First-principles data

Crystal & Symmetry & Method & Remark & Result & experimental value \\
\hline
Sr2(VO)3(SeO3)5 & Pnma & HSEsol & - & spin moment of V 0.69 μB & - \\
TbPO$_{4}$ & I4$_{1}$/amd, tetragonal & BLYP & the highest of several in any direction & LO phonon at Γ 1112 cm⁻¹ & - \\
villiaumite (NaF) & - & rVV10 & - & lattice constant a 4.634 Å & a = 4.634 Å (powder, X-ray diffraction) \\
gamma(H)-Bi$_{2}$MoO$_{6}$ & - & HSE06+D3 & D3 may have made this false & theoretical band gap 3.63 eV & Bi2MoO6 (orthorhombic Aurivillius, Pca21): optical gap 2.7 eV (approximate) \\